Relaxed structures from a DFT study of these cases:
- a 2-atom Co cluster on Si(100)-(2×1), with one Cl on each dimer atom
- a single Co adatom on Si(100)-(2×1), with one Cl on each dimer atom
- a 3-atom Co cluster on Si(100)-(2×1), with one Cl on each dimer atom

They can include metastable forms and reference structures, such as a clean host or a free molecule. Learned potentials proposed many of the starting structures, and made any amorphous part.

A slab (Cl8CoH16Si56, net moment 1 μB), relaxed in r2SCAN+rVV10 with the first 32 atoms held:
81
Lattice="10.8715 0 0 0 10.8715 0 0 0 29.4" pbc="T T F"
H 0.806 0.807 2.004
H 6.24 0.805 2
H 1.913 1.914 2.004
H 7.35 1.915 2
H 3.524 3.525 2.004
H 8.958 3.523 2
H 4.631 4.632 2.004
H 10.068 4.633 2
H 0.804 6.241 2
H 6.241 6.242 2.004
H 1.914 7.351 2
H 7.349 7.35 2.004
H 3.522 8.959 2
H 8.959 8.96 2.004
H 4.632 10.069 2
H 10.066 10.068 2.004
Si 0 0.001 2.927
Si 5.436 0.001 2.927
Si 2.718 2.719 2.927
Si 8.154 2.719 2.927
Si 0 5.437 2.927
Si 5.436 5.437 2.927
Si 2.718 8.155 2.927
Si 8.154 8.155 2.927
Si 4.077 1.36 4.286
Si 9.513 1.36 4.286
Si 1.359 4.078 4.286
Si 6.795 4.078 4.286
Si 4.077 6.796 4.286
Si 9.513 6.796 4.286
Si 1.359 9.514 4.286
Si 6.795 9.514 4.286
Si 8.13 0.025 5.637
Si 10.858 2.731 5.637
Si 8.18 5.408 5.636
Si 2.69 5.465 5.648
Si 5.424 8.168 5.637
Si 2.747 10.846 5.637
Si 5.443 2.712 5.657
Si 0.016 8.139 5.651
Si 1.371 1.357 6.915
Si 4.065 4.09 6.943
Si 6.798 6.784 6.915
Si 9.504 9.523 6.936
Si 6.788 1.367 7.056
Si 9.528 4.074 7.062
Si 1.354 6.801 7.089
Si 4.081 9.498 7.062
Si 0.016 0.011 8.244
Si 8.144 8.139 8.243
Si 2.7 2.726 8.257
Si 5.429 5.455 8.256
Si 8.167 2.777 8.473
Si 10.866 5.431 8.48
Si 2.723 8.16 8.48
Si 5.378 10.859 8.473
Co 7.502 0.653 9.23
Si 9.646 1.336 9.736
Si 3.986 1.427 9.733
Si 1.413 4.015 9.747
Si 6.727 4.169 9.733
Si 4.14 6.742 9.747
Si 9.438 6.856 9.725
Si 6.819 9.38 9.735
Si 1.299 9.589 9.725
Si 4.933 3.222 10.933
Si 3.221 4.934 10.938
Si 10.357 8.67 10.906
Si 8.661 10.366 10.947
Si 2.203 0.508 10.964
Si 0.513 2.235 11.003
Si 7.647 5.952 10.964
Si 5.92 7.642 11.003
Cl 0.017 2.73 12.933
Cl 5.431 2.724 12.869
Cl 2.729 5.426 12.877
Cl 8.168 5.437 12.888
Cl 5.425 8.138 12.933
Cl 10.822 8.205 12.856
Cl 2.718 10.858 12.888
Cl 8.158 10.868 12.881

A slab (Cl8CoH16Si56, net moment 0.8 μB), relaxed in PBEsol with the first 32 atoms held:
81
Lattice="10.8715 0 0 0 10.8715 0 0 0 29.4" pbc="T T F"
H 0.806 0.807 2.004
H 6.24 0.805 2
H 1.913 1.914 2.004
H 7.35 1.915 2
H 3.524 3.525 2.004
H 8.958 3.523 2
H 4.631 4.632 2.004
H 10.068 4.633 2
H 0.804 6.241 2
H 6.241 6.242 2.004
H 1.914 7.351 2
H 7.349 7.35 2.004
H 3.522 8.959 2
H 8.959 8.96 2.004
H 4.632 10.069 2
H 10.066 10.068 2.004
Si 0 0.001 2.927
Si 5.436 0.001 2.927
Si 2.718 2.719 2.927
Si 8.154 2.719 2.927
Si 0 5.437 2.927
Si 5.436 5.437 2.927
Si 2.718 8.155 2.927
Si 8.154 8.155 2.927
Si 4.077 1.36 4.286
Si 9.513 1.36 4.286
Si 1.359 4.078 4.286
Si 6.795 4.078 4.286
Si 4.077 6.796 4.286
Si 9.513 6.796 4.286
Si 1.359 9.514 4.286
Si 6.795 9.514 4.286
Si 8.136 0.019 5.627
Si 10.851 2.736 5.637
Si 8.176 5.41 5.629
Si 2.694 5.461 5.649
Si 0.017 8.139 5.647
Si 5.419 8.175 5.637
Si 2.745 10.851 5.629
Si 5.459 2.696 5.67
Si 1.374 1.366 6.906
Si 4.07 4.085 6.943
Si 6.79 6.781 6.906
Si 9.503 9.524 6.93
Si 6.818 1.337 7.069
Si 9.506 4.072 7.057
Si 1.353 6.802 7.082
Si 4.083 9.52 7.056
Si 0.013 0.021 8.224
Si 8.134 8.142 8.224
Si 2.689 2.735 8.256
Si 5.42 5.465 8.256
Si 5.359 0.015 8.5
Si 8.141 2.796 8.5
Si 10.849 5.439 8.473
Si 2.716 8.178 8.473
Co 7.484 0.67 9.216
Si 3.964 1.444 9.747
Si 9.625 1.364 9.673
Si 1.392 4.024 9.735
Si 6.711 4.191 9.746
Si 4.131 6.763 9.735
Si 9.423 6.87 9.715
Si 6.791 9.402 9.673
Si 1.285 9.604 9.715
Si 4.914 3.241 10.935
Si 3.207 4.949 10.924
Si 10.316 8.711 10.878
Si 8.614 10.412 10.893
Si 2.172 0.524 10.961
Si 0.482 2.237 10.986
Si 7.631 5.982 10.961
Si 5.919 7.673 10.987
Cl 8.152 0.002 12.849
Cl 10.763 8.264 12.841
Cl 2.67 0.017 12.896
Cl 10.852 2.735 12.918
Cl 5.396 2.759 12.881
Cl 2.713 5.442 12.866
Cl 8.139 5.484 12.896
Cl 5.42 8.174 12.918

A slab (Cl8CoH16Si56, net moment 1 μB), relaxed in rev-vdW-DF2 with the first 32 atoms held:
81
Lattice="10.8715 0 0 0 10.8715 0 0 0 29.4" pbc="T T F"
H 0.806 0.807 2.004
H 6.24 0.805 2
H 1.913 1.914 2.004
H 7.35 1.915 2
H 3.524 3.525 2.004
H 8.958 3.523 2
H 4.631 4.632 2.004
H 10.068 4.633 2
H 0.804 6.241 2
H 6.241 6.242 2.004
H 1.914 7.351 2
H 7.349 7.35 2.004
H 3.522 8.959 2
H 8.959 8.96 2.004
H 4.632 10.069 2
H 10.066 10.068 2.004
Si 0 0.001 2.927
Si 5.436 0.001 2.927
Si 2.718 2.719 2.927
Si 8.154 2.719 2.927
Si 0 5.437 2.927
Si 5.436 5.437 2.927
Si 2.718 8.155 2.927
Si 8.154 8.155 2.927
Si 4.077 1.36 4.286
Si 9.513 1.36 4.286
Si 1.359 4.078 4.286
Si 6.795 4.078 4.286
Si 4.077 6.796 4.286
Si 9.513 6.796 4.286
Si 1.359 9.514 4.286
Si 6.795 9.514 4.286
Si 8.136 0.019 5.644
Si 10.854 2.735 5.649
Si 8.174 5.414 5.641
Si 5.42 8.173 5.649
Si 2.741 10.853 5.641
Si 5.458 2.696 5.684
Si 2.696 5.459 5.662
Si 0.016 8.139 5.661
Si 1.373 1.365 6.933
Si 6.79 6.782 6.933
Si 4.071 4.084 6.97
Si 9.504 9.522 6.957
Si 6.816 1.339 7.098
Si 9.513 4.08 7.075
Si 1.354 6.801 7.105
Si 4.075 9.514 7.075
Si 0.012 0.022 8.263
Si 2.692 2.732 8.293
Si 5.423 5.463 8.293
Si 8.133 8.143 8.263
Si 5.353 -0.001 8.527
Si 8.156 2.802 8.527
Si 10.853 5.441 8.51
Si 2.714 8.174 8.511
Co 7.468 0.687 9.288
Si 9.632 1.368 9.733
Si 6.787 9.395 9.732
Si 3.97 1.437 9.793
Si 1.395 4.022 9.787
Si 6.718 4.185 9.793
Si 4.133 6.76 9.787
Si 9.423 6.87 9.766
Si 1.285 9.603 9.766
Si 10.324 8.702 10.946
Si 2.184 0.517 11.025
Si 4.924 3.231 10.997
Si 3.205 4.95 10.988
Si 7.638 5.971 11.025
Si 8.615 10.411 10.966
Si 0.485 2.24 11.057
Si 5.915 7.67 11.057
Cl 8.138 0.017 12.927
Cl 5.421 2.734 12.948
Cl 2.69 5.465 12.931
Cl 10.79 8.237 12.912
Cl 10.841 2.756 12.992
Cl 8.168 5.452 12.961
Cl 5.399 8.185 12.992
Cl 2.703 10.859 12.961

A slab (Cl8CoH16Si56, net moment 1 μB), relaxed in r2SCAN+rVV10 with the first 32 atoms held:
81
Lattice="10.8715 0 0 0 10.8715 0 0 0 29.4" pbc="T T F"
H 0.806 0.807 2.004
H 6.24 0.805 2
H 1.913 1.914 2.004
H 7.35 1.915 2
H 3.524 3.525 2.004
H 8.958 3.523 2
H 4.631 4.632 2.004
H 10.068 4.633 2
H 0.804 6.241 2
H 6.241 6.242 2.004
H 1.914 7.351 2
H 7.349 7.35 2.004
H 3.522 8.959 2
H 8.959 8.96 2.004
H 4.632 10.069 2
H 10.066 10.068 2.004
Si 0 0.001 2.927
Si 5.436 0.001 2.927
Si 2.718 2.719 2.927
Si 8.154 2.719 2.927
Si 0 5.437 2.927
Si 5.436 5.437 2.927
Si 2.718 8.155 2.927
Si 8.154 8.155 2.927
Si 4.077 1.36 4.286
Si 9.513 1.36 4.286
Si 1.359 4.078 4.286
Si 6.795 4.078 4.286
Si 4.077 6.796 4.286
Si 9.513 6.796 4.286
Si 1.359 9.514 4.286
Si 6.795 9.514 4.286
Si 8.134 0.021 5.648
Si 5.45 2.698 5.637
Si 10.852 2.739 5.648
Si 8.175 5.423 5.638
Si 2.698 5.451 5.637
Si 0.02 8.134 5.648
Si 5.422 8.175 5.638
Si 2.738 10.853 5.648
Si 1.357 1.358 6.94
Si 4.076 4.077 6.926
Si 6.796 6.797 6.927
Si 9.515 9.516 6.94
Si 6.774 1.355 7.068
Si 9.518 4.099 7.069
Si 1.354 6.774 7.068
Si 4.098 9.519 7.069
Si 2.717 2.718 8.249
Si 5.436 5.436 8.247
Si 8.155 8.156 8.25
Si 0 0.001 8.26
Si 8.101 2.772 8.421
Si 2.772 8.101 8.421
Si 5.437 0.001 8.498
Si 0.001 5.437 8.498
Si 3.991 1.429 9.737
Si 9.483 1.391 9.67
Si 1.428 3.991 9.738
Si 6.718 4.156 9.738
Si 4.156 6.718 9.739
Si 9.446 6.884 9.738
Si 6.883 9.447 9.739
Si 1.39 9.483 9.668
Co 0.002 0.002 10.722
Si 4.926 3.22 10.948
Si 3.22 4.926 10.948
Si 7.655 5.948 10.947
Si 5.949 7.655 10.948
Si 2.264 0.447 10.975
Si 0.448 2.263 10.977
Si 10.426 8.611 10.976
Si 8.611 10.427 10.977
Cl 7.992 0.082 12.872
Cl 5.417 2.75 12.888
Cl 10.792 2.883 12.872
Cl 2.75 5.418 12.889
Cl 8.123 5.455 12.888
Cl 0.083 7.99 12.871
Cl 5.458 8.121 12.89
Cl 2.889 10.787 12.867

A slab (Cl8CoH16Si56), relaxed in PBEsol with the first 32 atoms held:
81
Lattice="10.8715 0 0 0 10.8715 0 0 0 29.4" pbc="T T F"
H 0.806 0.807 2.004
H 6.24 0.805 2
H 1.913 1.914 2.004
H 7.35 1.915 2
H 3.524 3.525 2.004
H 8.958 3.523 2
H 4.631 4.632 2.004
H 10.068 4.633 2
H 0.804 6.241 2
H 6.241 6.242 2.004
H 1.914 7.351 2
H 7.349 7.35 2.004
H 3.522 8.959 2
H 8.959 8.96 2.004
H 4.632 10.069 2
H 10.066 10.068 2.004
Si 0 0.001 2.927
Si 5.436 0.001 2.927
Si 2.718 2.719 2.927
Si 8.154 2.719 2.927
Si 0 5.437 2.927
Si 5.436 5.437 2.927
Si 2.718 8.155 2.927
Si 8.154 8.155 2.927
Si 4.077 1.36 4.286
Si 9.513 1.36 4.286
Si 1.359 4.078 4.286
Si 6.795 4.078 4.286
Si 4.077 6.796 4.286
Si 9.513 6.796 4.286
Si 1.359 9.514 4.286
Si 6.795 9.514 4.286
Si 8.128 0.021 5.641
Si 5.446 2.7 5.638
Si 10.852 2.745 5.641
Si 2.699 5.447 5.638
Si 8.173 5.427 5.638
Si 0.02 8.13 5.641
Si 5.426 8.174 5.638
Si 2.744 10.853 5.641
Si 1.356 1.357 6.914
Si 4.066 4.067 6.936
Si 6.806 6.807 6.936
Si 9.516 9.517 6.914
Si 6.764 1.349 7.063
Si 9.524 4.109 7.063
Si 1.348 6.765 7.063
Si 4.108 9.525 7.063
Si 0 0.001 8.21
Si 5.436 5.437 8.236
Si 2.7 2.701 8.256
Si 8.172 8.173 8.255
Si 8.084 2.789 8.406
Si 2.787 8.086 8.406
Si 5.436 0.001 8.51
Si 0 5.437 8.51
Si 9.461 1.411 9.64
Si 1.41 9.463 9.64
Si 3.947 1.384 9.749
Si 1.383 3.948 9.749
Si 6.708 4.164 9.735
Si 4.163 6.71 9.735
Si 9.489 6.925 9.749
Si 6.924 9.49 9.749
Co 0 0.001 10.456
Si 4.902 3.203 10.936
Si 3.202 4.904 10.936
Si 7.669 5.97 10.936
Si 5.969 7.67 10.936
Si 2.185 0.448 11.039
Si 0.447 2.187 11.038
Si 10.425 8.687 11.038
Si 8.686 10.426 11.038
Cl 8.017 0.039 12.927
Cl 5.408 2.75 12.88
Cl 10.833 2.856 12.927
Cl 2.748 5.409 12.879
Cl 8.123 5.465 12.88
Cl 0.038 8.019 12.927
Cl 5.463 8.125 12.879
Cl 2.853 10.836 12.928

A slab (Cl8CoH16Si56), relaxed in rev-vdW-DF2 with the first 32 atoms held:
81
Lattice="10.8715 0 0 0 10.8715 0 0 0 29.4" pbc="T T F"
H 0.806 0.807 2.004
H 6.24 0.805 2
H 1.913 1.914 2.004
H 7.35 1.915 2
H 3.524 3.525 2.004
H 8.958 3.523 2
H 4.631 4.632 2.004
H 10.068 4.633 2
H 0.804 6.241 2
H 6.241 6.242 2.004
H 1.914 7.351 2
H 7.349 7.35 2.004
H 3.522 8.959 2
H 8.959 8.96 2.004
H 4.632 10.069 2
H 10.066 10.068 2.004
Si 0 0.001 2.927
Si 5.436 0.001 2.927
Si 2.718 2.719 2.927
Si 8.154 2.719 2.927
Si 0 5.437 2.927
Si 5.436 5.437 2.927
Si 2.718 8.155 2.927
Si 8.154 8.155 2.927
Si 4.077 1.36 4.286
Si 9.513 1.36 4.286
Si 1.359 4.078 4.286
Si 6.795 4.078 4.286
Si 4.077 6.796 4.286
Si 9.513 6.796 4.286
Si 1.359 9.514 4.286
Si 6.795 9.514 4.286
Si 8.132 0.018 5.656
Si 5.444 2.701 5.651
Si 10.855 2.741 5.656
Si 2.7 5.446 5.651
Si 8.172 5.428 5.65
Si 0.017 8.133 5.656
Si 5.428 8.173 5.651
Si 2.74 10.856 5.656
Si 1.352 1.353 6.949
Si 9.52 9.521 6.949
Si 4.066 4.067 6.962
Si 6.806 6.807 6.962
Si 6.765 1.349 7.084
Si 9.524 4.107 7.083
Si 1.348 6.767 7.084
Si 4.106 9.525 7.083
Si 0.001 0.001 8.263
Si 2.7 2.701 8.294
Si 5.436 5.437 8.271
Si 8.172 8.173 8.294
Si 8.088 2.785 8.438
Si 2.783 8.09 8.438
Si 5.436 0.001 8.543
Si 0 5.437 8.543
Si 9.451 1.422 9.713
Si 1.422 9.451 9.717
Si 3.956 1.389 9.799
Si 1.388 3.957 9.798
Si 6.712 4.161 9.776
Si 4.16 6.713 9.775
Si 9.483 6.917 9.799
Si 6.916 9.485 9.798
Co 0 0.001 10.517
Si 4.913 3.204 11
Si 3.203 4.915 10.999
Si 7.668 5.959 11
Si 5.957 7.67 10.999
Si 2.199 0.448 11.101
Si 0.445 2.201 11.1
Si 10.426 8.672 11.101
Si 8.672 10.427 11.1
Cl 5.437 2.739 12.948
Cl 2.737 5.439 12.947
Cl 8.133 5.437 12.948
Cl 5.433 8.137 12.947
Cl 8.006 0.037 13.003
Cl 10.835 2.867 13.003
Cl 0.034 8.009 13.005
Cl 2.863 10.84 13.006

A slab (Cl8Co2H16Si56, net moment 2 μB), relaxed in r2SCAN+rVV10 with the first 32 atoms held:
82
Lattice="10.8715 0 0 0 10.8715 0 0 0 29.4" pbc="T T F"
H 0.806 0.807 2.004
H 6.24 0.805 2
H 1.913 1.914 2.004
H 7.35 1.915 2
H 3.524 3.525 2.004
H 8.958 3.523 2
H 4.631 4.632 2.004
H 10.068 4.633 2
H 0.804 6.241 2
H 6.241 6.242 2.004
H 1.914 7.351 2
H 7.349 7.35 2.004
H 3.522 8.959 2
H 8.959 8.96 2.004
H 4.632 10.069 2
H 10.066 10.068 2.004
Si 0 0.001 2.927
Si 5.436 0.001 2.927
Si 2.718 2.719 2.927
Si 8.154 2.719 2.927
Si 0 5.437 2.927
Si 5.436 5.437 2.927
Si 2.718 8.155 2.927
Si 8.154 8.155 2.927
Si 4.077 1.36 4.286
Si 9.513 1.36 4.286
Si 1.359 4.078 4.286
Si 6.795 4.078 4.286
Si 4.077 6.796 4.286
Si 9.513 6.796 4.286
Si 1.359 9.514 4.286
Si 6.795 9.514 4.286
Si 2.737 0 5.635
Si 8.132 0.01 5.638
Si 10.863 2.741 5.638
Si 2.7 5.451 5.646
Si 0.001 8.136 5.635
Si 5.422 8.173 5.645
Si 5.455 2.695 5.652
Si 8.178 5.418 5.652
Si 1.369 1.377 6.939
Si 4.089 4.087 6.946
Si 6.785 6.784 6.946
Si 9.496 9.504 6.939
Si 1.32 6.779 7.047
Si 4.094 9.553 7.047
Si 6.787 1.324 7.071
Si 9.549 4.086 7.071
Si 10.866 0.007 8.233
Si 2.735 2.734 8.274
Si 5.457 5.416 8.276
Si 8.139 8.138 8.274
Si 2.643 8.23 8.339
Si 8.221 2.652 8.397
Si 0.011 5.435 8.521
Si 5.438 10.862 8.521
Si 9.597 1.276 9.737
Si 3.959 6.914 9.677
Si 1.284 9.589 9.694
Si 4.038 1.465 9.763
Si 1.47 4.023 9.788
Si 6.905 3.968 9.755
Si 9.408 6.835 9.763
Si 6.85 9.403 9.788
Co 5.428 5.445 10.475
Si 2.236 0.49 10.925
Si 10.383 8.637 10.925
Si 0.527 2.2 10.955
Si 5.075 3.183 11.014
Si 3.268 4.951 11.01
Si 7.69 5.798 11.014
Si 5.922 7.605 11.01
Si 8.672 10.346 10.955
Co 3.896 6.977 11.893
Cl 0.089 8.145 12.847
Cl 2.728 10.784 12.847
Cl 5.467 2.559 12.943
Cl 0.043 2.66 12.905
Cl 8.314 5.406 12.943
Cl 8.213 10.83 12.904
Cl 2.687 5.381 13.092
Cl 5.492 8.187 13.091

A slab (Cl8Co2H16Si56, net moment 2 μB), relaxed in r2SCAN+rVV10 with the first 32 atoms held:
82
Lattice="10.8715 0 0 0 10.8715 0 0 0 29.4" pbc="T T F"
H 0.806 0.807 2.004
H 6.24 0.805 2
H 1.913 1.914 2.004
H 7.35 1.915 2
H 3.524 3.525 2.004
H 8.958 3.523 2
H 4.631 4.632 2.004
H 10.068 4.633 2
H 0.804 6.241 2
H 6.241 6.242 2.004
H 1.914 7.351 2
H 7.349 7.35 2.004
H 3.522 8.959 2
H 8.959 8.96 2.004
H 4.632 10.069 2
H 10.066 10.068 2.004
Si 0 0.001 2.927
Si 5.436 0.001 2.927
Si 2.718 2.719 2.927
Si 8.154 2.719 2.927
Si 0 5.437 2.927
Si 5.436 5.437 2.927
Si 2.718 8.155 2.927
Si 8.154 8.155 2.927
Si 4.077 1.36 4.286
Si 9.513 1.36 4.286
Si 1.359 4.078 4.286
Si 6.795 4.078 4.286
Si 4.077 6.796 4.286
Si 9.513 6.796 4.286
Si 1.359 9.514 4.286
Si 6.795 9.514 4.286
Si 8.137 0.018 5.643
Si 5.455 2.686 5.627
Si 8.174 5.425 5.639
Si 2.685 5.456 5.627
Si 0.018 8.138 5.643
Si 5.424 8.175 5.639
Si 10.854 2.741 5.661
Si 2.74 10.855 5.661
Si 4.111 4.112 6.893
Si 6.817 6.818 6.931
Si 9.525 9.526 6.942
Si 1.349 1.351 6.959
Si 6.761 1.334 7.053
Si 9.512 4.097 7.068
Si 1.333 6.763 7.053
Si 4.096 9.512 7.069
Si 2.778 2.78 8.229
Si 5.452 5.453 8.234
Si 8.171 8.172 8.27
Si 10.855 10.856 8.321
Si 8.079 2.756 8.386
Si 2.754 8.081 8.387
Si 10.86 5.436 8.496
Si 5.435 10.86 8.496
Co 1.479 1.478 9.494
Si 6.699 4.139 9.709
Si 4.137 6.699 9.71
Si 3.994 1.371 9.782
Si 1.37 3.994 9.782
Si 9.451 6.891 9.766
Si 6.889 9.451 9.766
Si 9.311 1.46 9.854
Si 1.458 9.316 9.851
Co 10.772 10.777 10.497
Si 4.909 3.207 10.936
Si 3.206 4.909 10.936
Si 7.638 5.926 10.931
Si 5.925 7.638 10.931
Si 2.384 0.158 11.059
Si 0.157 2.38 11.059
Si 10.418 8.613 11.064
Si 8.609 10.419 11.065
Cl 5.443 2.749 12.871
Cl 2.749 5.442 12.872
Cl 8.113 5.385 12.86
Cl 5.383 8.114 12.859
Cl 10.778 7.976 12.993
Cl 7.972 10.778 12.994
Cl 2.729 0.111 13.068
Cl 0.113 2.732 13.067

A slab (Cl8Co2H16Si56, net moment 2 μB), relaxed in PBEsol with the first 32 atoms held:
82
Lattice="10.8715 0 0 0 10.8715 0 0 0 29.4" pbc="T T F"
H 0.806 0.807 2.004
H 6.24 0.805 2
H 1.913 1.914 2.004
H 7.35 1.915 2
H 3.524 3.525 2.004
H 8.958 3.523 2
H 4.631 4.632 2.004
H 10.068 4.633 2
H 0.804 6.241 2
H 6.241 6.242 2.004
H 1.914 7.351 2
H 7.349 7.35 2.004
H 3.522 8.959 2
H 8.959 8.96 2.004
H 4.632 10.069 2
H 10.066 10.068 2.004
Si 0 0.001 2.927
Si 5.436 0.001 2.927
Si 2.718 2.719 2.927
Si 8.154 2.719 2.927
Si 0 5.437 2.927
Si 5.436 5.437 2.927
Si 2.718 8.155 2.927
Si 8.154 8.155 2.927
Si 4.077 1.36 4.286
Si 9.513 1.36 4.286
Si 1.359 4.078 4.286
Si 6.795 4.078 4.286
Si 4.077 6.796 4.286
Si 9.513 6.796 4.286
Si 1.359 9.514 4.286
Si 6.795 9.514 4.286
Si 8.137 0.018 5.64
Si 5.458 2.685 5.62
Si 8.174 5.423 5.637
Si 2.684 5.459 5.62
Si 0.018 8.138 5.64
Si 5.422 8.175 5.637
Si 10.857 2.737 5.659
Si 2.736 10.859 5.659
Si 4.13 4.131 6.874
Si 6.825 6.826 6.927
Si 9.537 9.538 6.936
Si 6.752 1.326 7.046
Si 1.373 1.374 6.962
Si 1.325 6.753 7.046
Si 9.511 4.093 7.061
Si 4.091 9.513 7.061
Si 2.807 2.808 8.207
Si 5.462 5.463 8.233
Si 0.001 0.001 8.305
Si 8.181 8.182 8.261
Si 8.064 2.757 8.372
Si 2.755 8.066 8.372
Si 10.862 5.419 8.49
Si 5.418 10.863 8.49
Co 1.514 1.515 9.446
Si 6.684 4.124 9.71
Si 4.123 6.686 9.709
Si 9.445 6.873 9.745
Si 6.872 9.447 9.744
Si 3.956 1.359 9.758
Si 9.325 1.401 9.764
Si 1.358 3.957 9.757
Si 1.399 9.323 9.768
Co 10.78 10.781 10.514
Si 4.88 3.188 10.915
Si 3.185 4.883 10.913
Si 7.626 5.921 10.913
Si 5.919 7.627 10.913
Si 2.32 0.164 11.02
Si 0.164 2.32 11.02
Si 10.368 8.604 11.059
Si 8.601 10.372 11.058
Cl 5.409 2.759 12.863
Cl 2.751 5.417 12.859
Cl 8.095 5.419 12.857
Cl 5.419 8.097 12.857
Cl 2.704 0.12 13.028
Cl 0.12 2.706 13.027
Cl 10.792 7.971 12.977
Cl 7.967 10.8 12.973

A slab (Cl8Co2H16Si56, net moment 2 μB), relaxed in rev-vdW-DF2 with the first 32 atoms held:
82
Lattice="10.8715 0 0 0 10.8715 0 0 0 29.4" pbc="T T F"
H 0.806 0.807 2.004
H 6.24 0.805 2
H 1.913 1.914 2.004
H 7.35 1.915 2
H 3.524 3.525 2.004
H 8.958 3.523 2
H 4.631 4.632 2.004
H 10.068 4.633 2
H 0.804 6.241 2
H 6.241 6.242 2.004
H 1.914 7.351 2
H 7.349 7.35 2.004
H 3.522 8.959 2
H 8.959 8.96 2.004
H 4.632 10.069 2
H 10.066 10.068 2.004
Si 0 0.001 2.927
Si 5.436 0.001 2.927
Si 2.718 2.719 2.927
Si 8.154 2.719 2.927
Si 0 5.437 2.927
Si 5.436 5.437 2.927
Si 2.718 8.155 2.927
Si 8.154 8.155 2.927
Si 4.077 1.36 4.286
Si 9.513 1.36 4.286
Si 1.359 4.078 4.286
Si 6.795 4.078 4.286
Si 4.077 6.796 4.286
Si 9.513 6.796 4.286
Si 1.359 9.514 4.286
Si 6.795 9.514 4.286
Si 5.456 2.687 5.633
Si 8.174 5.425 5.65
Si 2.686 5.456 5.634
Si 5.424 8.175 5.65
Si 8.142 0.016 5.653
Si 10.858 2.736 5.673
Si 0.015 8.143 5.653
Si 2.734 10.859 5.673
Si 4.119 4.12 6.906
Si 1.361 1.362 6.995
Si 6.823 6.824 6.952
Si 9.537 9.538 6.971
Si 6.759 1.329 7.064
Si 9.513 4.093 7.084
Si 1.328 6.76 7.065
Si 4.091 9.514 7.084
Si 2.791 2.792 8.25
Si 5.456 5.458 8.261
Si 8.178 8.179 8.302
Si 10.866 -0.001 8.366
Si 8.075 2.751 8.406
Si 2.75 8.076 8.407
Si 10.861 5.431 8.517
Si 5.43 10.862 8.516
Co 1.505 1.501 9.543
Si 6.694 4.129 9.743
Si 4.127 6.694 9.743
Si 3.989 1.368 9.808
Si 1.367 3.988 9.807
Si 9.446 6.874 9.799
Si 6.872 9.447 9.799
Si 9.278 1.447 9.905
Si 1.446 9.284 9.902
Co 10.761 10.764 10.552
Si 4.903 3.198 10.978
Si 3.196 4.903 10.978
Si 7.631 5.914 10.973
Si 5.912 7.631 10.973
Si 2.389 0.149 11.085
Si 0.149 2.385 11.084
Si 10.389 8.587 11.13
Si 8.584 10.391 11.131
Cl 5.456 2.735 12.923
Cl 8.12 5.368 12.913
Cl 2.733 5.457 12.922
Cl 5.366 8.121 12.912
Cl 2.718 0.117 13.115
Cl 0.119 2.719 13.112
Cl 10.768 7.96 13.071
Cl 7.957 10.766 13.073

A slab (Cl8Co3H16Si56, net moment 3 μB), relaxed in r2SCAN+rVV10 with the first 32 atoms held:
83
Lattice="10.8715 0 0 0 10.8715 0 0 0 29.4" pbc="T T F"
H 0.806 0.807 2.004
H 6.24 0.805 2
H 1.913 1.914 2.004
H 7.35 1.915 2
H 3.524 3.525 2.004
H 8.958 3.523 2
H 4.631 4.632 2.004
H 10.068 4.633 2
H 0.804 6.241 2
H 6.241 6.242 2.004
H 1.914 7.351 2
H 7.349 7.35 2.004
H 3.522 8.959 2
H 8.959 8.96 2.004
H 4.632 10.069 2
H 10.066 10.068 2.004
Si 0 0.001 2.927
Si 5.436 0.001 2.927
Si 2.718 2.719 2.927
Si 8.154 2.719 2.927
Si 0 5.437 2.927
Si 5.436 5.437 2.927
Si 2.718 8.155 2.927
Si 8.154 8.155 2.927
Si 4.077 1.36 4.286
Si 9.513 1.36 4.286
Si 1.359 4.078 4.286
Si 6.795 4.078 4.286
Si 4.077 6.796 4.286
Si 9.513 6.796 4.286
Si 1.359 9.514 4.286
Si 6.795 9.514 4.286
Si 5.458 2.708 5.639
Si 10.848 2.729 5.637
Si 8.167 5.427 5.649
Si 2.707 5.457 5.638
Si 2.72 10.856 5.633
Si 8.141 0.011 5.658
Si 0.02 8.137 5.653
Si 5.428 8.171 5.651
Si 1.344 1.349 6.934
Si 4.088 4.087 6.929
Si 9.494 4.056 7.047
Si 6.816 6.813 6.966
Si 4.053 9.512 7.041
Si 9.503 9.491 6.965
Si 6.804 1.382 7.065
Si 1.385 6.804 7.063
Si 2.725 2.709 8.23
Si 5.443 5.448 8.262
Si 8.1 8.219 8.323
Si 10.854 10.864 8.275
Si 5.357 0.066 8.393
Si 0.046 5.372 8.385
Si 8.149 2.732 8.493
Si 2.744 8.155 8.479
Si 4.002 1.45 9.736
Si 1.44 4.002 9.685
Si 1.325 9.58 9.726
Si 6.667 9.584 9.722
Si 9.567 1.306 9.751
Si 6.73 4.168 9.754
Si 4.196 6.769 9.75
Si 9.734 6.515 10.011
Co 8.239 8.111 10.522
Si 2.212 0.512 10.947
Si 0.51 2.229 10.936
Si 4.909 3.262 10.948
Si 3.199 4.979 10.911
Si 10.493 8.525 10.935
Si 8.427 10.5 10.942
Si 7.695 5.935 10.977
Si 5.958 7.73 11.014
Co 9.667 6.981 12.388
Co 9.236 9.232 12.591
Cl 2.6 5.499 12.819
Cl 0.034 2.734 12.879
Cl 5.33 2.788 12.91
Cl 5.36 8.16 12.942
Cl 2.667 10.861 12.887
Cl 7.9 0.273 12.96
Cl 8.121 5.22 12.958
Cl 9.66 8.015 14.411
